Simulation summary

We ran PET-OMat-S (machine-learned potential) on monoclinic MnZnS$_{2}$ (Cm, No. 8) (+0.5% biaxial strain in the (001) plane) and found that its highest zone-centre vibration of the computed cell is 306.0 cm⁻¹, its energy relative to the unstrained cell is 0.384 meV/atom and its mean in-plane stress, positive in tension is 0.579 GPa.
We ran CHGNet 0.3.0 (machine-learned potential) on HgF2 (Fm-3m) and found that its highest zone-centre vibration of the computed cell is 259.3 cm⁻¹.
We ran r²SCAN on α-PbO2-type SnO$_{2}$ (Pbcn, No. 60) and found that its highest zone-centre vibration of the computed cell is 743.6 cm⁻¹.
When YGaO3 (R-3) (R-3 order with 43% unlike pairs) is calculated with r²SCAN, the highest zone-centre vibration of the computed cell is 674.7 cm⁻¹ and the energy relative to the R32 order with 71% unlike pairs is 38.84 meV/atom.
When rhombohedral AgTaO$_{3}$ (R$\bar{3}$c, No. 167) is calculated with GGA-PBEsol, the highest zone-centre vibration of the computed cell is 903.4 cm⁻¹.
We ran r²SCAN on monoclinic KCrO$_{2}$ (C2/m, No. 12) and found that its highest zone-centre vibration of the computed cell is 565.3 cm⁻¹ and its largest spin moment on one atom is 2.443 μB.
When rhombohedral NiO (R$\bar{3}$m, No. 166) (+5.4% shear strain between [11-20] and [1-100]) is calculated with MACE-MPA-0 (machine-learned potential), the highest zone-centre vibration of the computed cell is 471.2 cm⁻¹, the energy relative to the unstrained cell is 10.16 meV/atom and the shear stress is 6.302 GPa.
We ran GGA-PBE on MnSe (I-4m2) (-3.6% biaxial strain in the (110) plane, other dimensions held) and found that its highest zone-centre vibration of the computed cell is 241.2 cm⁻¹, its largest spin moment on one atom is 4.007 μB, its energy relative to the unstrained cell is 21.08 meV/atom and its mean in-plane stress, positive in tension is -4.020 GPa.
We ran PET-OMat-S (machine-learned potential) on cubic NiS (F$\bar{4}$3m, No. 216) and found that its highest zone-centre vibration of the computed cell is 334.1 cm⁻¹.
When trigonal SnGeSi$_{2}$O$_{8}$ (P321, No. 150) (P321 order with 100% unlike pairs) is calculated with MACE-MPA-0 (machine-learned potential), the highest zone-centre vibration of the computed cell is 1155 cm⁻¹ and the energy relative to the P3 order is 0.592 meV/atom.
We ran GGA-PBE on rhombohedral MnO (R$\bar{3}$m, No. 166) and found that its highest zone-centre vibration of the computed cell is 425.1 cm⁻¹ and its largest spin moment on one atom is 4.043 μB. Experiment gives MnO (R-3m) an ordered moment of 4.7 μB (NaCl type, rhombohedrally distorted, for Mn).
When Sr2HfZrO6 (P4/mbm) is calculated with MACE-MPA-0 (machine-learned potential), the highest zone-centre vibration of the computed cell is 775.4 cm⁻¹ and the energy relative to the I4/m order is 0.309 meV/atom.
We ran PET-MAD-S 1.6 (machine-learned potential) on CdN4 (C2/m) and found that its highest zone-centre vibration of the computed cell is 1339 cm⁻¹.
When rock-salt CdO is calculated with SevenNet-0 (machine-learned potential), the highest zone-centre vibration of the computed cell is 404.8 cm⁻¹.
We ran LDA on rock-salt ZnO (Fm-3m) and found that its highest zone-centre vibration of the computed cell is 546.7 cm⁻¹.
When rhombohedral Sb is calculated with r²SCAN, the highest zone-centre vibration of the computed cell is 157.3 cm⁻¹.
When rutile WO$_{2}$ is calculated with GGA-PBE, the highest zone-centre vibration of the computed cell is 711.5 cm⁻¹.
We ran MACE-MPA-0+D3(BJ) (machine-learned potential) on orthorhombic Li$_{2}$TeO$_{3}$ (Cmm2, No. 35) and found that its highest zone-centre vibration of the computed cell is 718.9 cm⁻¹.
When orthorhombic ordered W$_{0.5}$Mo$_{0.5}$O$_{3}$ (Cmcm, No. 63) (Cmcm order with 100% unlike pairs) is calculated with GGA-PBE, the highest zone-centre vibration of the computed cell is 1015 cm⁻¹.
We ran SevenNet-0 (machine-learned potential) on orthorhombic ZnCdCu$_{2}$F$_{8}$ (Cccm, No. 66) and found that its highest zone-centre vibration of the computed cell is 460.2 cm⁻¹ and its energy relative to the I422 order is -2.329 meV/atom.
When B2NP (Pmm2) is calculated with GFN1-xTB (tight binding), the highest zone-centre vibration of the computed cell is 1182 cm⁻¹.
We ran PET-OMAD-S (machine-learned potential) on rhombohedral Bi and found that its highest zone-centre vibration of the computed cell is 91.37 cm⁻¹.
When tetragonal Sr$_{2}$ZrSnO$_{6}$ (P4/mbm, No. 127) is calculated with rigid-ion Morse (force field), the highest zone-centre vibration of the computed cell is 925.9 cm⁻¹ and the energy relative to the I4/m order is 0.856 meV/atom.
We ran GGA-PBEsol on an atomically thin sheet of MoS$_{2}$ and found that its highest zone-centre vibration of the computed cell is 461.7 cm⁻¹.
We ran PET-OMat-S (machine-learned potential) on CsGeI2Br (C2) and found that its highest zone-centre vibration of the computed cell is 134.7 cm⁻¹ and its energy relative to the Pmmm order is 7.007 meV/atom.
When BaPdO2 (P4/mmm) is calculated with LDA, the highest zone-centre vibration of the computed cell is 603.3 cm⁻¹.
We ran LDA on tetragonal CaTiO$_{3}$ perovskite (on the lattice of SrTiO3) and found that its highest zone-centre vibration of the computed cell is 790.2 cm⁻¹.
We ran GGA-PBEsol on orthorhombic InTe (Immm, No. 71) and found that its highest zone-centre vibration of the computed cell is 161.7 cm⁻¹.
We ran SevenNet-0 (machine-learned potential) on Mg2RuO4 (Cmce) and found that its highest zone-centre vibration of the computed cell is 635.4 cm⁻¹.
We ran MACE-MPA-0 (machine-learned potential) on monoclinic LiSbTe$_{2}$ (C2, No. 5) and found that its highest zone-centre vibration of the computed cell is 212.1 cm⁻¹ and its energy relative to the P-3m1 order is 4.705 meV/atom.
We ran PET-OMAD-S+D3(BJ) (machine-learned potential) on orthorhombic Hg$_{4}$SeTe$_{2}$S (Aem2, No. 39) and found that its highest zone-centre vibration of the computed cell is 264.3 cm⁻¹ and its energy relative to the Pm order with 46% unlike pairs is -0.155 meV/atom.
When rhombohedral CuTaO$_{3}$ (R$\bar{3}$c, No. 167) is calculated with GGA-PBEsol, the highest zone-centre vibration of the computed cell is 831.7 cm⁻¹.